DFT results

Compound	Symmetry	Case	Theory	Result
Au7InGa6O14 (gold indium gallium oxide)	#148	temperature: 300, grain: 50	Boltzmann equation in PET-MAD, on a structure that the potential relaxed and DFT didn't	share of the heat-carrying phonons' scattering that is by four-phonon collisions at 300 K by the Boltzmann equation in a learned potential 10.2 %; free path beyond which half of the heat is carried at 300 K by the Boltzmann equation in a learned potential 65.5 nm; lattice thermal conductivity along a at 300 K by the Boltzmann equation in a learned potential 8.98 W/(m K); lattice thermal conductivity along b at 300 K by the Boltzmann equation in a learned potential 8.98 W/(m K); lattice thermal conductivity along c at 300 K by the Boltzmann equation in a learned potential 15.50 W/(m K); mean lattice thermal conductivity in grains of 50 nm at 300 K by the Boltzmann equation in a learned potential 5.51 W/(m K)
Lu13Y6N19 (lutetium yttrium nitride)	#148	temperature: 300, grain: 50	Boltzmann equation in PET-MAD, on a structure that the potential relaxed and DFT didn't	share of the heat-carrying phonons' scattering that is by four-phonon collisions at 300 K by the Boltzmann equation in a learned potential 5.0 %; free path beyond which half of the heat is carried at 300 K by the Boltzmann equation in a learned potential 137.3 nm; lattice thermal conductivity along a at 300 K by the Boltzmann equation in a learned potential 10.88 W/(m K); lattice thermal conductivity along b at 300 K by the Boltzmann equation in a learned potential 10.88 W/(m K); lattice thermal conductivity along c at 300 K by the Boltzmann equation in a learned potential 11.30 W/(m K); mean lattice thermal conductivity in grains of 50 nm at 300 K by the Boltzmann equation in a learned potential 4.05 W/(m K)
KTl3In4S8 (potassium thallium indium sulfide)	#166	temperature: 300	Boltzmann equation in PET-MAD, on a structure that the potential relaxed and DFT didn't	share of the heat-carrying phonons' scattering that is by four-phonon collisions at 300 K by the Boltzmann equation in a learned potential 11.4 %; free path beyond which half of the heat is carried at 300 K by the Boltzmann equation in a learned potential 3.7 nm; lattice thermal conductivity along a at 300 K by the Boltzmann equation in a learned potential 1.11 W/(m K); lattice thermal conductivity along b at 300 K by the Boltzmann equation in a learned potential 1.11 W/(m K); lattice thermal conductivity along c at 300 K by the Boltzmann equation in a learned potential 0.87 W/(m K)
TaV3P4O20	#13	temperature: 300	Boltzmann equation in PET-MAD, on a structure that the potential relaxed and DFT didn't	share of the heat-carrying phonons' scattering that is by four-phonon collisions at 300 K by the Boltzmann equation in a learned potential 4.8 %; free path beyond which half of the heat is carried at 300 K by the Boltzmann equation in a learned potential 50.7 nm; lattice thermal conductivity along a at 300 K by the Boltzmann equation in a learned potential 7.89 W/(m K); lattice thermal conductivity along b at 300 K by the Boltzmann equation in a learned potential 2.88 W/(m K); lattice thermal conductivity along c at 300 K by the Boltzmann equation in a learned potential 7.69 W/(m K)
Li8ZrW6N12 (lithium zirconium tungsten nitride)	#162	temperature: 300	Boltzmann equation in PET-MAD, on a structure that the potential relaxed and DFT didn't	share of the heat-carrying phonons' scattering that is by four-phonon collisions at 300 K by the Boltzmann equation in a learned potential 5.4 %; free path beyond which half of the heat is carried at 300 K by the Boltzmann equation in a learned potential 95.5 nm; lattice thermal conductivity along a at 300 K by the Boltzmann equation in a learned potential 45.88 W/(m K); lattice thermal conductivity along b at 300 K by the Boltzmann equation in a learned potential 45.88 W/(m K); lattice thermal conductivity along c at 300 K by the Boltzmann equation in a learned potential 5.18 W/(m K)
TiGe7O16	#69	temperature: 300	Boltzmann equation in PET-MAD, on a structure that the potential relaxed and DFT didn't	share of the heat-carrying phonons' scattering that is by four-phonon collisions at 300 K by the Boltzmann equation in a learned potential 3.0 %; free path beyond which half of the heat is carried at 300 K by the Boltzmann equation in a learned potential 68.8 nm; lattice thermal conductivity along a at 300 K by the Boltzmann equation in a learned potential 24.84 W/(m K); lattice thermal conductivity along b at 300 K by the Boltzmann equation in a learned potential 24.06 W/(m K); lattice thermal conductivity along c at 300 K by the Boltzmann equation in a learned potential 36.76 W/(m K)
ThZr6Ni7In3PbBi3	#146	temperature: 300	Boltzmann equation in PET-MAD, on a structure that the potential relaxed and DFT didn't	share of the heat-carrying phonons' scattering that is by four-phonon collisions at 300 K by the Boltzmann equation in a learned potential 2.9 %; free path beyond which half of the heat is carried at 300 K by the Boltzmann equation in a learned potential 76.1 nm; lattice thermal conductivity along a at 300 K by the Boltzmann equation in a learned potential 4.52 W/(m K); lattice thermal conductivity along b at 300 K by the Boltzmann equation in a learned potential 4.52 W/(m K); lattice thermal conductivity along c at 300 K by the Boltzmann equation in a learned potential 4.76 W/(m K)
ordered Mg0.375Zn0.625O	#26	temperature: 300	Boltzmann equation in PET-MAD, on a structure that the potential relaxed and DFT didn't	share of the heat-carrying phonons' scattering that is by four-phonon collisions at 300 K by the Boltzmann equation in a learned potential 8.0 %; free path beyond which half of the heat is carried at 300 K by the Boltzmann equation in a learned potential 88.4 nm; lattice thermal conductivity along a at 300 K by the Boltzmann equation in a learned potential 13.01 W/(m K); lattice thermal conductivity along b at 300 K by the Boltzmann equation in a learned potential 19.40 W/(m K); lattice thermal conductivity along c at 300 K by the Boltzmann equation in a learned potential 26.74 W/(m K)
Mg13Se7S6	#148	temperature: 300	Boltzmann equation in PET-MAD, on a structure that the potential relaxed and DFT didn't	share of the heat-carrying phonons' scattering that is by four-phonon collisions at 300 K by the Boltzmann equation in a learned potential 5.8 %; free path beyond which half of the heat is carried at 300 K by the Boltzmann equation in a learned potential 27.6 nm; lattice thermal conductivity along a at 300 K by the Boltzmann equation in a learned potential 2.67 W/(m K); lattice thermal conductivity along b at 300 K by the Boltzmann equation in a learned potential 2.67 W/(m K); lattice thermal conductivity along c at 300 K by the Boltzmann equation in a learned potential 3.09 W/(m K)
HfTa8Pt8AuGa9	#156	temperature: 300	Boltzmann equation in PET-MAD, on a structure that the potential relaxed and DFT didn't	share of the heat-carrying phonons' scattering that is by four-phonon collisions at 300 K by the Boltzmann equation in a learned potential 3.9 %; free path beyond which half of the heat is carried at 300 K by the Boltzmann equation in a learned potential 84.8 nm; lattice thermal conductivity along a at 300 K by the Boltzmann equation in a learned potential 14.70 W/(m K); lattice thermal conductivity along b at 300 K by the Boltzmann equation in a learned potential 14.70 W/(m K); lattice thermal conductivity along c at 300 K by the Boltzmann equation in a learned potential 10.63 W/(m K)
MgGa3GeN5	C2221	temperature: 300	Boltzmann equation in PET-MAD, on a structure that the potential relaxed and DFT didn't	share of the heat-carrying phonons' scattering that is by four-phonon collisions at 300 K by the Boltzmann equation in a learned potential 2.6 %; free path beyond which half of the heat is carried at 300 K by the Boltzmann equation in a learned potential 297.1 nm; lattice thermal conductivity along a at 300 K by the Boltzmann equation in a learned potential 91.06 W/(m K); lattice thermal conductivity along b at 300 K by the Boltzmann equation in a learned potential 76.63 W/(m K); lattice thermal conductivity along c at 300 K by the Boltzmann equation in a learned potential 94.80 W/(m K)
Au4ScGa3O8 (gold scandium gallium oxide)	#194	temperature: 300, grain: 50	Boltzmann equation in PET-MAD, on a structure that the potential relaxed and DFT didn't	share of the heat-carrying phonons' scattering that is by four-phonon collisions at 300 K by the Boltzmann equation in a learned potential 11.1 %; free path beyond which half of the heat is carried at 300 K by the Boltzmann equation in a learned potential 67.3 nm; lattice thermal conductivity along a at 300 K by the Boltzmann equation in a learned potential 9.58 W/(m K); lattice thermal conductivity along b at 300 K by the Boltzmann equation in a learned potential 9.58 W/(m K); lattice thermal conductivity along c at 300 K by the Boltzmann equation in a learned potential 18.70 W/(m K); mean lattice thermal conductivity in grains of 50 nm at 300 K by the Boltzmann equation in a learned potential 5.41 W/(m K)
Cu5Pt4O9 (copper platinum oxide)	#121	temperature: 300, grain: 50	Boltzmann equation in PET-OMat, on a structure that the potential relaxed and DFT didn't	share of the heat-carrying phonons' scattering that is by four-phonon collisions at 300 K by the Boltzmann equation in a learned potential 8.0 %; free path beyond which half of the heat is carried at 300 K by the Boltzmann equation in a learned potential 172.1 nm; lattice thermal conductivity along a at 300 K by the Boltzmann equation in a learned potential 9.73 W/(m K); lattice thermal conductivity along b at 300 K by the Boltzmann equation in a learned potential 9.73 W/(m K); lattice thermal conductivity along c at 300 K by the Boltzmann equation in a learned potential 16.05 W/(m K); mean lattice thermal conductivity in grains of 50 nm at 300 K by the Boltzmann equation in a learned potential 3.65 W/(m K)
Ga2AlN3 (gallium aluminum nitride)	#156	temperature: 300	Boltzmann equation in PET-MAD, on a structure that the potential relaxed and DFT didn't	share of the heat-carrying phonons' scattering that is by four-phonon collisions at 300 K by the Boltzmann equation in a learned potential 3.2 %; free path beyond which half of the heat is carried at 300 K by the Boltzmann equation in a learned potential 191.9 nm; lattice thermal conductivity along a at 300 K by the Boltzmann equation in a learned potential 141.31 W/(m K); lattice thermal conductivity along b at 300 K by the Boltzmann equation in a learned potential 141.31 W/(m K); lattice thermal conductivity along c at 300 K by the Boltzmann equation in a learned potential 80.70 W/(m K)
ordered BeSe0.8S0.2	#115	temperature: 300	Boltzmann equation in PET-MAD, on a structure that the potential relaxed and DFT didn't	share of the heat-carrying phonons' scattering that is by four-phonon collisions at 300 K by the Boltzmann equation in a learned potential 6.4 %; free path beyond which half of the heat is carried at 300 K by the Boltzmann equation in a learned potential 124.3 nm; lattice thermal conductivity along a at 300 K by the Boltzmann equation in a learned potential 68.12 W/(m K); lattice thermal conductivity along b at 300 K by the Boltzmann equation in a learned potential 68.12 W/(m K); lattice thermal conductivity along c at 300 K by the Boltzmann equation in a learned potential 36.84 W/(m K)